DFT results

* amorphous SiO2 surface bearing 4.1 OH groups per nm², reaction WF6 → WF5* + F* at a full inhibitor layer of bis(dimethylamino)dimethylsilane (bound by SiMe2(NMe2)2 + H* → SiC4H12N* + C2H7N; 2.1 per nm²), less one molecule per cell,, 1.45 nm² cell, gas at 10 Pa: transition-state theory on optB88-vdW//r2SCAN+rVV10 (remark: not checked against measurements; one patch of a glass that a learned potential made; the reference layer relaxed to a lower form; the slab has a lower form; with estimated vibrations) log10 of the rate constant from the adsorbed state in s⁻¹ at 400 °C -2.2